{"formula": "amorphous InGaZnO4 cooled from the melt at 3 K/ps", "case": "Zn atom (bonded to 4 O; 2.90 Å from the defect) at an O vacancy holding two H (charge +2; as one H on metal and a hydroxyl; the missing O was bonded to 1 In, 1 Ga and 1 Zn; nearest metals In at 2.0 Å, Ga at 2.0 Å, Zn at 2.5 Å, Zn at 2.9 Å and Ga at 2.9 Å)", "xc": "r2SCAN", "remark": "such values missed their lab check; a learned potential made the glass", "⁶⁷Zn C_Q [MHz]": 25.5, "EFG asymmetry parameter η": 0.49}
{"formula": "reaction RuCp(CO)* → Ru(Cp)* + CO* on Ru(10-11)", "xc": "optB88-vdW//rev-vdW-DF2", "remark": "this method puts whole depositions too far uphill", "reaction energy with each species adsorbed separately [eV]": -0.05}
{"formula": "the reaction Mo(C2H5)Cl3* → Mo(C2H4)Cl3* + H* on Mo(110)", "xc": "harmonic transition-state theory on rev-vdW-DF2", "remark": "this method missed its lab check on barriers", "log10 of the site-normalized backward rate constant in s⁻¹ at unit coverages, 300 °C": 1.1}
{"formula": "the gas-phase reaction GeH2I2 → GeH2I + I", "xc": "r2SCAN-D4//PBE0-D3(BJ)", "bond strength as the dissociation enthalpy at T = 298 K [kJ/mol]": 253.1}
{"formula": "amorphous In-Ga-Zn oxide (In:Ga:Zn = 4:1:1)", "case": "In atom (bonded to 6 O at 2.14 to 2.28 Å), defect-free, quenched sample 4", "xc": "r2SCAN with semicore states", "remark": "such values missed their lab check, which had only other elements; a learned potential made the glass; the sign means little, as η is near 1", "quadrupole coupling constant C_Q of ¹¹⁵In [MHz]": -167}
{"formula": "amorphous HfO2 with 6.7 OH/nm²", "case": "reaction O-H* + MoCl5 → O-MoCl4* + HCl, surface cell area 1.19 nm², p = 10 Pa", "xc": "transition-state theory on rev-vdW-DF2//r2SCAN+rVV10", "remark": "this method missed its lab check on sticking probabilities; includes a rearrangement of the surface; one patch of a glass that a learned potential made; other bonds change too; the saddle may be that of another motion; with estimated vibrations", "log₁₀ of the net reaction rate per surface site (s⁻¹) at 150 °C, side reactions ignored": 2.8, "log₁₀ of the net reaction rate per surface site (s⁻¹) at 250 °C, side reactions ignored": 4.0, "log₁₀ of the net reaction rate per surface site (s⁻¹) at 350 °C, side reactions ignored": 4.1, "log₁₀ of the net reaction rate per surface site (s⁻¹) at 450 °C, side reactions ignored": 4.1}
{"formula": "the gas-phase reaction Hf(CH3)2Cp2 → Hf(cyclo[CCHCHCHCH])(CH3)Cp + CH4", "xc": "PBE0-D3(BJ)", "remark": "the same calculation in ωB97M-V missed its lab check on main-group barriers", "enthalpy of activation at 298 K for a single step [kJ/mol]": 229.9, "ΔS‡(298 K, 1 bar), single step [J/(mol K)]": -5}
{"formula": "cleavage of the In–Sb bond by HBr in water for the InCl2(H2O)-SbH2 cluster model of InSb", "case": "with 3 extra waters treated explicitly, 1 mol L⁻¹ preassembled etchant, metal first coordinates the incoming group", "xc": "ωB97M-V/SMD//B3LYP-D4", "remark": "this method missed its lab check; the change with temperature is unreliable; the metal has fewer neighbors than in many solids, so may react far more easily than its film; the metal may hold too few waters; ωB97M-V's barriers on metals are below measured ones", "ΔG‡(80 °C, largest rise from reactants or any earlier minimum) [kJ/mol]": 81.6, "log10(k_Eyring/s⁻¹) per bond at 80 °C with 1 mol/L pre-associated etchant": 0.8}